DFT results

[HSE06@PBE] chalcopyrite MgSiP₂ (I4̄2d), +1.5% biaxial strain in the (001) plane: calculated minimum direct band gap = 1.897 eV; vs experiment: unstrained MgSiP2 (chalcopyrite, I-42d): band gap 2.03 eV (298 K, pseudodirect, E perpendicular to c, photoconductivity)